the reaction CH3OH* → CH2OH* + H* on Ir(111) precovered with 7.8 CO per nm², 1.03 nm² cell by optB88-vdW//rev-vdW-DF2 (remark: the same calculation in rev-vdW-DF2 missed its lab check on clean surfaces' barriers; the layer rearranges into a higher form than its reference, and a lower one may exist) → forward activation barrier from the adsorbed reactant 1.13 eV, activation energy of the reverse reaction from the separately adsorbed products 1.02 eV, energy of the activated complex relative to the reactant in the gas phase 0.67 eV, transition-state destabilization relative to the clean surface, both energies referenced to the gas (positive = less stable) 0.58 eV
reaction Pt(CH3)3(Cp)* → Pt(CH3)2(Cp)* + CH3* on Si-terminated PtSi(011) (axes b < a < c) precovered with 17.7 Pt per nm², 1.58 nm² cell by rev-vdW-DF2 (remark: the barrier may be far too high, as the path may not begin at the reactant's lowest pose) → Pt–C distance in the transition state, breaking bond 2.21 Å, TS imaginary mode frequency with a frozen slab (absolute value) 306 cm^-1, net atomic Bader charges summed over the adsorbate in the transition state 0.28 e, E_ZPE(TS) − E_ZPE(IS) -0.11 eV